DFT results

1. ordered Ga0.5Al1.5O3 (Pc, no. 7): DFT-r2SCAN (remark: without LO-TO splitting) highest Γ-point phonon frequency 794 1/cm
2. Cs4CaH4S (I4/m, no. 87): r²SCAN+rVV10 theoretical density 3.60 g/cm³, decomposition energy (negative if stable) 78 meV/atom, cohesive energy Ec 2.43 eV atom⁻¹
3. Be3Si3B2N8 (Pc): DFT-HSE06 magnetic moment 0.00 μ_B/atom
4. HfTaC2 (R-3m): DFT-r2SCAN magnetic moment 0.00 μ_B/atom
5. Ti16Ge8O47Se (Pm, no. 6): DFT-HSE06 V/N 19.6 Å^3/atom
6. CaO2 (calcium peroxide) (I4/mmm, no. 139): r²SCAN+rVV10 magnetic moment 0.00 μ_B/atom
7. Rb2CdO2 (C2/c): DFT-r2SCAN V/N 21.5 Å^3/atom
8. Y2Mn3Te3O18 (R-3c, no. 167): r²SCAN+rVV10 ΔEf -2.00 eV atom⁻¹
9. Ni8Cu3ZnGa2Ge5 (Amm2, no. 38): DFT-r2SCAN theoretical density 8.20 g/cm³, cohesive energy Ec 4.16 eV atom⁻¹, density of states at the Fermi level 0.43 per eV per atom
10. zinc-blende lithium bromide, (211) facet: r²SCAN+rVV10 surface energy γ 0.38 J/m²
11. Ti2Nb2C3As (P63/mmc, no. 194): DFT-PBEsol bulk modulus B 237 GPa
12. NiPbBi2 (Pnma, no. 62), (101) facet, slab: large: DFT-r2SCAN adsorption energy E_ads of H at the r2SCAN level 0.65 eV
13. Lu2HfN3 (P-3m1, no. 164), single oxygen impurity atom: DFT-r2SCAN N-site substitutional solution enthalpy of O -5.77 eV, solution energy of O on the N site at saturation 0.27 eV, relaxation volume of O on the N site -1.0 Å³
14. AgVTeO5 (P21/c, no. 14): r²SCAN+rVV10 equilibrium crystal shape (ECS) elongation 1.22, flatness of the Wulff construction 1.11, fractional area of the dominant set of symmetry-equivalent faces on the Wulff polyhedron 24 %, average surface energy of the equilibrium crystal shape 0.60 J/m², E_form (5 nm NP) -1.529 eV atom⁻¹, sphericity of the Wulff shape 0.92
15. AlB4 (Pnma, no. 62): DFT-r2SCAN magnetic moment 0.00 μ_B/atom
16. TaPt9Pb2 (P-3m1, no. 164): revTPSS theoretical energy band gap 0.00 eV